First-principles data

According to r2SCAN+rVV10, a neutral vacant Sb site in GaBPSb (P3m1, No. 156) (36-atom supercell) has a cell spin magnetic moment of 1 Bohr magnetons and a largest atomic spin magnetic moment of 0.148 Bohr magnetons.

According to LDA+U, Mo at the Ta position in M'-GdTaO4 (dopant: Mo, 25%) has a cell spin magnetic moment of 29 Bohr magnetons and a largest atomic spin magnetic moment of 6.869 Bohr magnetons.

According to r2SCAN meta-GGA, Rb at the Cs position (18-fold site) in Cs6Fe2O5 (Cm, No. 8) (substituted fraction x = 1/12) has a cell spin magnetic moment of 0.000 Bohr magnetons and a largest atomic spin magnetic moment of 3.262 Bohr magnetons.

According to rVV10, a neutral vacant S site (site 6 of 6) in HfZrPtS6 (P3m1, No. 156) (36-atom supercell) (remark: doubtful: the moment doesn't fit the electron count, so bands are partly filled on this k-mesh) has a cell spin magnetic moment of 1.831 Bohr magnetons and a largest atomic spin magnetic moment of 0.231 Bohr magnetons.

At the r2SCAN meta-GGA level, a neutral vacant Ba site (14-fold site) in Ba2Ca2PBiO (I4mm, No. 107) (35-atom supercell) (remark: doubtful: the moment doesn't fit the electron count, so bands are partly filled on this k-mesh) shows a cell spin magnetic moment of 1 Bohr magnetons and a largest atomic spin magnetic moment of 0.283 Bohr magnetons.

According to PBEsol+SOC, Nb at the Sc position in scheelite-type ScVO4 (substituted fraction x = 1/8) has a cell spin magnetic moment of 1.998 Bohr magnetons, a largest atomic spin magnetic moment of 0.794 Bohr magnetons and a largest absolute orbital contribution to an atom's magnetic moment of 0.004 Bohr magnetons.

According to MVS, Ag substituting for Sn (site 1 of 2) in SnS2 (R-3m) (1 in 12) (remark: doubtful: the moment doesn't fit the electron count, so bands are partly filled on this k-mesh) has a cell spin magnetic moment of 0.790 Bohr magnetons and a largest atomic spin magnetic moment of 0.132 Bohr magnetons.

According to r2SCAN meta-GGA, I substituting for Se in Ge2S3Se (Cm) (1 in 6) has a cell spin magnetic moment of 1 Bohr magnetons and a largest atomic spin magnetic moment of 0.124 Bohr magnetons.

According to r2SCAN+rVV10, Ni at the Mg position in rock-salt MgSe (substituted fraction x = 1/27) has a cell spin magnetic moment of 2 Bohr magnetons and a largest atomic spin magnetic moment of 1.454 Bohr magnetons.

At the r2SCAN+D4 level, a neutral K vacancy (site 2 of 2) in RbK2LaI6 (R3) (30-atom cell) shows a cell spin magnetic moment of 0.999 Bohr magnetons and a largest atomic spin magnetic moment of 0.118 Bohr magnetons.

At the r2SCAN meta-GGA level, Mn at the Sc position (site 2 of 2) in Y3ScO6 (R-3, No. 148) (substituted fraction x = 1/4) (remark: doubtful: two programs disagree under PBEsol) shows a cell spin magnetic moment of 2.001 Bohr magnetons and a largest atomic spin magnetic moment of 1.924 Bohr magnetons.

At the DFT (PBEsol) level, a neutral vacant Al site (site 1 of 2) in AlB2N3 (Pm, No. 6) (48-atom supercell) shows a cell spin magnetic moment of 2.998 Bohr magnetons and a largest atomic spin magnetic moment of 0.500 Bohr magnetons.

According to mTASK, Sn at the Bi position in Bi2MoO6 (P4_2/mnm, No. 136) (dopant: Sn, 12.5%) has a cell spin magnetic moment of 1 Bohr magnetons and a largest atomic spin magnetic moment of 0.557 Bohr magnetons.

At the DFT-LDA level, a neutral vacant I site in LaF2I (R-3m, No. 166) (32-atom supercell) shows a cell spin magnetic moment of 1 Bohr magnetons and a largest atomic spin magnetic moment of 0.341 Bohr magnetons.

At the TASK level, Au at the Cd position (site 2 of 2) in Cd5HgSe6 (P31m, No. 157) (substituted fraction x = 1/15) (remark: doubtful) shows a cell spin magnetic moment of 0.453 Bohr magnetons and a largest atomic spin magnetic moment of 0.103 Bohr magnetons.

According to r2SCAN meta-GGA, Mo at the Ga position in zinc-blende GaP (substituted fraction x = 1/16) has a cell spin magnetic moment of 1 Bohr magnetons and a largest atomic spin magnetic moment of 0.653 Bohr magnetons.